Calculated properties

When gaseous CoF2(NH2) (name: amidodifluorocobalt) is calculated with ωB97M-V without VV10//ωB97X-D3(BJ) (remark: not checked against measurements), the mean static electronic polarizability volume α′ is 6.97 Å3.
We ran r²SCAN+rVV10 on Sc-doped m-ZrO2 (P21/c), 6.25 cat% Sc, with 1.56% compensating O vacancies (in-plane cell vectors of the polar phase's (001) plane scaled by +3% biaxial strain, own orientation of lowest energy, one special quasi-random Zr30Sc2O63 cell) and found that its cell volume normalised by the number of cation sites is 35.60 Å3 and its mean in-plane stress (tensile positive) is 3.8 GPa.
When the etch step *AlCl + *O + HF(g) + H2O(g) → *AlCl-F + *O-H + H2O(g) (HF splitting its H-F bond over AlCl and O, with H2O as the proton's relay) on chlorinated α-Al2O3(0001) (terminal Cl: 5.1 nm⁻², bridging OH: 5.1 nm⁻²) (cell area 1.37 nm²) is calculated with RPBE//r²SCAN+rVV10 (remark: not checked against measurements; a barrierless path may exist; a higher saddle may lie on the way; the saddle covers only a later part of the step), the energy barrier measured from the path's initial state is 0.82 eV, the relative TS energy (separated reactants = 0) is 0.18 eV and the overall activation energy (maximum energy rise from any state to any later state, desorption included) is 0.82 eV.
When Cd_Si in α-Si3N4 (substitutional on Wyckoff letter c (multiplicity 6), nitrogen coordination number 4, mean neighbour distance 1.73 Å) is calculated with HSE06 (remark: the host's gap may be too narrow), the (0/-1) CTL above the VBM is 0.79 eV, the (0/-1) CTL below the CBM is 5.34 eV, the (-1/-2) CTL above the VBM is 1.46 eV and the (-1/-2) CTL below the CBM is 4.68 eV.
We ran ωB97M-V//ωB97X-D3(BJ) on Ga(NH2)2⁻(g) → Ga(NH2)(g) + NH2⁻(g) (remark: not checked against measurements) and found that its D(0 K) is 2.36 eV.
We ran rev-vdW-DF2//r²SCAN+rVV10 on the reaction N-GaMe2* + H → N-GaMe* + CH4 (ligand's removal by a hydrogen atom; following N-H* + GaMe3 → N-GaMe2* + CH4; the grafted Ga is bonded to one N and one NH2 of the surface) on GaN(10-10) with Ga-NH2 and N-H surface groups, one on each top Ga and N atom (0.99 nm² supercell) (remark: not checked against measurements; a higher saddle may lie on the way; a lower path may exist; the saddle covers only part of the step; the saddle may be that of another motion) and found that its activation energy with respect to the adsorbed reactant is 0.58 eV, its saddle-point energy relative to the separated reactants is 0.55 eV, its reverse activation energy from the adsorbed products is 2.44 eV and its overall activation energy, largest rise from any state to a later one, with desorption included is 0.58 eV.
When the gas-phase reaction HCl → Cl + H is calculated with PBE0-D3(BJ) (remark: not checked against measurements), the enthalpy of reaction at 298 K is 422.6 kJ/mol and the entropy change on reaction at a temperature of 298 K and a pressure of 1 bar is 93 J/(mol K).
We ran DD-PBE0 on HSE06 geometries on Cu_Si in c-Si (charge +1, spin 1, about C3v symmetry, nucleus: Cu with 4 Si at 2.35 to 2.42 Å, part of the defect and with the most spin) (remark: transition-metal guests' couplings missed their lab check; the ground state is unsure; much of the isotropic part may be the PAW potential's error; the orbital term is left out, and may be large) and found that its isotropic ⁶³Cu HFCC is -42.9 MHz.
We ran PBEsol + Boltzmann transport on fcc Ir(100) roughened by a two-layer-high mound of about one monolayer of its own atoms (slab cell with in-plane area A = 118 Å^2) (remark: the same calculation in r2SCAN missed its lab check) and found that its 1 - p (0 for a specular surface) is 0.898 and its slope of film resistivity versus inverse thickness per surface, thick-film limit is 6.59 μΩ cm nm.
We ran HSE06 ΔSCF on r²SCAN+rVV10 geometries on an F atom (bonded to Zr of the surface; F-surface Zr 2.20 Å) of reacted NF3 (split into NO (with O from the slab, with no bond to the surface) and 3 × F (on Zr)) on hydroxylated m-ZrO2(-111) at a bridging OH coverage of 4.5 nm⁻² (areal coverage of 0.75 per square nanometer) (remark: not checked against measurements; other products may be lower; less sure, as electrons probably drifted into a level that the hole pulls down) and found that its F 1s binding energy minus that of F bonded to N in gaseous NF3 is -6.11 eV.
When tetragonal (P42/nmc) HfO2 with Al on 12.5% of the cation sites, Ti on 6.25% of the cation sites and compensating vacancies on 3.12% of the O sites (stress-free, one quasi-random Hf26Al4Ti2O62 cell) is calculated with PBEsol (remark: not checked against measurements; the tetragonal cell is distorted, and is tetragonal only on average), the min(apc, bpc, cpc) is 5.014 angstrom, the bpc (apc ≤ bpc ≤ cpc) is 5.022 angstrom and the length of the longest pseudocubic cell edge is 5.148 angstrom.
When the reaction SiCl2F2* → SiCl2F* + F* on Si/Ti-terminated C54-TiSi2(131) (axes a < b < c) is calculated with harmonic transition-state theory on r²SCAN+rVV10//rev-vdW-DF2 (remark: the same calculation in rev-vdW-DF2 missed its lab check on barriers; DFT didn't follow the whole path), the log10 k_fwd (s⁻¹) at 200 °C is 9.3, the log10 k_fwd (s⁻¹) at 300 °C is 9.8, the log10 k_fwd (s⁻¹) at 400 °C is 10.2, the log10 of the backward rate constant in site⁻¹ s⁻¹ at 300 °C and unit coverages is -6.1 and the common logarithm of the reaction probability per molecule striking the surface from the gas at 300 °C is -0.4.
When the reaction O-SiHMe2* + H → O-SiHMe(CH2)* + H2 (hydrogen abstraction by a radical; following O-H* + SiH2Me2 → O-SiHMe2* + H2; the grafted Si is bonded to one O of the surface) on α-cristobalite SiO2(101) with 4.9 single silanols per nm² (1.63 nm² cell) is calculated with RPBE//r²SCAN+rVV10 (remark: not checked against measurements; no other adsorption site was searched), the energy change on reactant adsorption (adsorbed minus separated) is 0.06 eV.
We ran r²SCAN on Mg_Cu at the ISF on the (111) plane in Cu [#225] (remark: not checked against measurements) and found that its E_seg at the site nearest the fault plane, negative for binding is -0.045 eV.
When one H2 molecule in amorphous Al2SiO5 network (lowest-energy interstitial site of one cell, centre 2.56 Å from the nearest pristine host atom, shortest contact with the host H···O 2.24 Å) is calculated with r²SCAN on r²SCAN+rVV10 geometries (remark: not checked against measurements; a learned potential made the glass), the incorporation energy E_inc (free-gas reference, negative means bound) is 0.04 eV.
When Cl_Si in Ru2Si [#62] is calculated with RPBE + defect scattering theory (remark: not checked against measurements), the direction-averaged residual resistivity per atomic percent in the dilute limit is 18.8 μΩ cm per at.%.